DFT results

| Formula | Space group | System | Theory | ΔE_sub [eV] |
|---|---|---|---|---|
| L12 Pt₃Ag | Pm-3m | tantalum-on-platinum substitution, 1 in every 24 substituted | r²SCAN | -2.32 |
| ordered In₀.₂₅Al₀.₇₅P₀.₂₅As₀.₇₅ | P3m1 | selenium-on-phosphorus substitution (next to 3 Al and 1 In), 1 in every 6 substituted | r²SCAN | 0.78 |
| TiRh₄Zn₂Al | P4/mmm | hafnium-on-titanium substitution, 1 in every 4 substituted | r2SCAN+SOC | -0.13 |
| ordered Mg₀.₂₅Cd₀.₂₅Hg₀.₅Se | I-42m | copper-on-cadmium substitution, 1 in every 4 substituted | PBEsol | 1.40 |